DFT results

BaZn2Bi2 in I4/mmm, (100) slab, slab thickness = 5.0 Å by r2SCAN → vacuum work function 3.9 eV
Sc2InN in Cmcm, (001) slab, slab thickness = 9.0 Å by r2SCAN → surface energy 1.1 J/m2
Ta2WN3 in P3, substitutional antimony on the tungsten site (Sb_W), 1 in every 6 substituted by r2SCAN → cell parameter a 5.202 Å, length of lattice vector c 2.930 Å, average bond length at the dopant site (6 nearest neighbors) 2.312 Å, ΔV/V (per-atom volumes) 2.272 %
Ba2V3O9 in P21 by r²SCAN+rVV10 → calculated widest gap in the density of states around EF 1.357 eV, calculated energy gap between occupied and unoccupied states 0.798 eV
Li3AlGa2O6 in C2/m, neutral vacant lithium site (Va_Li) (site 2 of 2), 36-atom supercell, elemental reference states by PBEsol → defect formation energy 4.9 eV
Ge3Sn2SiN8 in Pm, neutral Si-on-Ge antisite (site 1 of 3), 28-atom cell, from the pure elements by LAK (remark: doubtful: it includes the strain energy of another functional's geometry) → defect formation energy -2.9 eV
stannite-type Cu2ZnSiTe4, substitutional gallium on the copper site (Ga_Cu), 1 in every 8 substituted by PET-OMAD-S (machine-learned potential) → substitutional energy 0.8 eV
InSn11O6F6Br6 in P1 by HSE06 → calculated energy gap between occupied and unoccupied states 1.139 eV, highest spin magnetic moment among all atomic sites 0.447 μB
Pt3Ga in I4/mcm, (101) slab, slab thickness = 11.2 Å by rev-vdW-DF2 → vacuum work function 5.4 eV
MgHfPtPd in F-43m, neutral platinum-on-magnesium antisite defect (Pt_Mg), 32 atoms per supercell by r2SCAN → average DOS within approximately ±0.4 eV of the Fermi level 0.509 states/eV per atom
PtGeS2Se in C2/m by LDA → calculated widest gap in the density of states around EF 0.708 eV, calculated energy gap between occupied and unoccupied states 0.708 eV
Cd4Hg3Se2Te5 in P1, neutral vacant tellurium site (Va_Te) (site 5 of 5), 28 atoms per supercell by r2SCAN → mean radial displacement of the defect's first coordination shell (positive outward) -0.156 Å, displacement d_max of the most displaced host atom 2.032 Å